1. Li2CePrO2Se2 (P4mm): r2SCAN shifted to the HSE06 gap long-wavelength index of refraction 2.11, electronic contribution to the dielectric constant 4.44, refractive index at a wavelength of 589 nm 2.16, optical birefringence (λ → ∞) 0.067, birefringence (λ = 589 nm) 0.075, Vd 25
2. MnInF5 (C2/c): r2SCAN+U shifted to the HSE06 gap long-wavelength index of refraction 1.48, electronic contribution to the dielectric constant 2.18, refractive index at a wavelength of 589 nm 1.49, optical birefringence (λ → ∞) 0.026, birefringence (λ = 589 nm) 0.029, Vd 52
3. CaSbF5 (C2/c): r2SCAN shifted to the HSE06 gap long-wavelength index of refraction 1.60, electronic contribution to the dielectric constant 2.56, refractive index at a wavelength of 589 nm 1.64, optical birefringence (λ → ∞) 0.033, birefringence (λ = 589 nm) 0.061, Vd 22
4. LiPbClF2 (Cmcm): r2SCAN shifted to the HSE06 gap + spin-orbit coupling long-wavelength index of refraction 1.86, electronic contribution to the dielectric constant 3.45, refractive index at a wavelength of 589 nm 1.91, optical birefringence (λ → ∞) 0.092, birefringence (λ = 589 nm) 0.107, Vd 25
5. Tl2PbMo2O8 (R-3m): r2SCAN shifted to the HSE06 gap + spin-orbit coupling long-wavelength index of refraction 2.17, electronic contribution to the dielectric constant 4.72, refractive index at a wavelength of 589 nm 2.25, optical birefringence (λ → ∞) 0.012, birefringence (λ = 589 nm) 0.029, Vd 20
6. stannane (C2/c): r2SCAN+rVV10 shifted to the HSE06 gap long-wavelength index of refraction 1.71, electronic contribution to the dielectric constant 2.91, refractive index at a wavelength of 589 nm 1.74, optical birefringence (λ → ∞) 0.016, birefringence (λ = 589 nm) 0.018, Vd 31
7. C8H10N4O4 (P-1): r2SCAN+rVV10 shifted to the HSE06 gap long-wavelength index of refraction 1.78, electronic contribution to the dielectric constant 3.18, refractive index at a wavelength of 589 nm 1.84, optical birefringence (λ → ∞) 0.524, birefringence (λ = 589 nm) 0.615, Vd 16
8. BaCaSbI (R-3m): r2SCAN+rVV10 shifted to the HSE06 gap long-wavelength index of refraction 2.34, electronic contribution to the dielectric constant 5.49, refractive index at a wavelength of 589 nm 2.62, optical birefringence (λ → ∞) 0.035, birefringence (λ = 589 nm) 0.100, threshold energy for direct absorption of 1 per micrometer 2.58 eV